Hf2TaSe6, neutral Ta-on-Hf antisite in a sheet, 36-atom cell | optB86b-vdW | vacuum work function 5.21 eV
Fe5B2 (Cmmm), (100) surface, 4.3 Å film | AM05 | vacuum work function 4.01 eV
CaZn3Al (I4mm), (100) surface, 4.2 Å film | DFT-r2SCAN | vacuum work function 3.50 eV
CaNi4Sb2 (I4/mcm), (101) surface, 13.5 Å film | r2SCAN-L | vacuum work function 3.88 eV
Au8PdMg2 (C2/m, monoclinic), (001) slab, 18.6 Å thick layer | r2SCAN+rVV10 | vacuum work function 4.77 eV
PtRu6 (R-3m, rhombohedral), (11-20) slab, 5.4 Å thick layer | r2SCAN+SOC | vacuum work function 4.71 eV
In3Sb2 (P-3m1, trigonal), (10-10) slab, 17.0 Å thick layer | DFT-r2SCAN (remark: doubtful) | vacuum work function 4.17 eV
Rh3Ir2 (P21/m, monoclinic), (010) slab, 5.7 Å thick layer | HISS+SOC | vacuum work function 5.19 eV